{"compound": "HN2Ti3", "space_group": "P-3m1", "method": "r2SCAN", "remark": "the magnetic order is undecided", "net magnetic moment [μB/atom]": 0.07}
{"compound": "L11 CuNi", "method": "r2SCAN+rVV10", "remark": "the magnetic order is undecided", "net magnetic moment [μB/atom]": 0.00}
{"compound": "ordered Mg0.5Cd0.25Zn0.25Se0.0625S0.9375", "space_group": "Cm", "method": "r2SCANh", "net magnetic moment [μB/atom]": 0.00}
{"compound": "Cu2RuY3", "space_group": "P-3m1", "method": "r2SCAN", "net magnetic moment [μB/atom]": 0.00}
{"compound": "CaCs2Te2", "space_group": "Ibam", "method": "HSEsol", "net magnetic moment [μB/atom]": 0.00}
{"compound": "damiaoite (In2Pt)", "method": "r2SCAN+rVV10", "net magnetic moment [μB/atom]": 0.00}
{"compound": "ordered Mg0.5Zn0.5O", "space_group": "Pmc2_1", "method": "r2SCAN+rVV10", "net magnetic moment [μB/atom]": 0.00}
{"compound": "I8K2Mn3", "space_group": "R-3m", "method": "r2SCAN+U+rVV10", "remark": "the magnetic order is undecided", "net magnetic moment [μB/atom]": 1.15}
{"compound": "CCr2V", "space_group": "Cmcm", "method": "r2SCAN", "net magnetic moment [μB/atom]": 0.00}
{"compound": "hexagonal Pt3U", "method": "r2SCAN", "net magnetic moment [μB/atom]": 0.48}
{"compound": "Ba4Cu", "space_group": "P-3m1", "method": "vdW-DF3-opt2", "net magnetic moment [μB/atom]": 0.00}
{"compound": "CdCuZr", "space_group": "P4/nmm", "method": "r2SCAN", "net magnetic moment [μB/atom]": 0.00}